Simulation summary

ωB97M-V//ωB97X-D3(BJ) run on gaseous Te(NH2)(NEt2), name: amido(diethylamido)tellurium finished: Te 5p share of the extra electron's orbital in the relaxed anion = 50 %, N 2p share of the extra electron's orbital in the relaxed anion = 37 %, share of the extra electron's orbital in the relaxed anion that lies outside the free atoms' occupied shells = 4 %, root-mean-square radius of the extra electron's orbital in the relaxed anion = 2.2 Å
ωB97M-V//ωB97X-D3(BJ) run on gaseous Te(NH2)(NHtBu), name: amido(tert-butylamido)tellurium finished: Te 5p share of the extra electron's orbital in the relaxed anion = 51 %, N 2p share of the extra electron's orbital in the relaxed anion = 38 %, root-mean-square radius of the extra electron's orbital in the relaxed anion = 2.2 Å